Simulation summary

We ran r²SCAN on Al$_5$ZnCo$_4$ (P4/mmm) and found that its intraband plasma frequency is 3.74 eV, its r.m.s. Fermi speed is 5.30 ×10⁵ m/s, its ρλ is 19.3 ×10⁻¹⁶ Ω m², its lowest Drude plasma frequency is 2.08 eV, its largest principal plasma frequency is 4.34 eV and its ρ × λ (best axis) is 14.6 ×10⁻¹⁶ Ω m².

When Cu$_2$CaSi$_2$ (P4/nmm) is calculated with r²SCAN, the intraband plasma frequency is 5.97 eV, the r.m.s. Fermi speed is 8.14 ×10⁵ m/s, the ρλ is 11.5 ×10⁻¹⁶ Ω m², the lowest Drude plasma frequency is 5.43 eV, the largest principal plasma frequency is 6.23 eV and the ρ × λ (best axis) is 10.4 ×10⁻¹⁶ Ω m².